When AlMn2O2Ru2Zr7 (space group No. 44) is calculated with r²SCAN, the highest magnetic moment on any atom is 3.45 Bohr magnetons, the magnetization is 0.00 T, the absolute DOS spin polarization at E_F is 0.00 % and the lowest energy among non-FM spin configurations, referenced to FM is -62 meV per magnetic atom.
When cesium potassium europium fluoride (Cs2KEuF6) (space group No. 225) is calculated with r²SCAN+rVV10 (remark: the magnetic order is undecided), the highest magnetic moment on any atom is 5.88 Bohr magnetons, the magnetization is 0.33 T and the lowest energy among non-FM spin configurations, referenced to FM is 0.0 meV per magnetic atom.
We ran r²SCAN+rVV10 on palladium gallium fluoride (PdGaF7) (space group No. 71) and found that its highest magnetic moment on any atom is 0.96 Bohr magnetons, its magnetization is 0.00 T and its lowest energy among non-FM spin configurations, referenced to FM is -9 meV per magnetic atom.
We ran r²SCAN on ErMo3 intermetallic (space group No. 85) (remark: 4f moments left out) and found that its highest magnetic moment on any atom is 0.19 Bohr magnetons, its magnetization is 0.00 T, its absolute DOS spin polarization at E_F is 0.00 % and its lowest energy among non-FM spin configurations, referenced to FM is -26 meV per magnetic atom.